compound	case	functional	remark	closest bonding distance of adsorbate C to surface Y [Å]	closest bonding distance of adsorbate O to surface Y [Å]	closest bonding distance of adsorbate C to surface O [Å]
acetylacetone (enol) adsorbed on fluorinated bixbyite Y2O3(111), with 3.1 bridging F per nm²	coverage 0.52 per nm², intact	r2SCAN+rVV10	at best metastable, as a reacted form is lower in r2SCAN+rVV10	2.71	2.36	1.45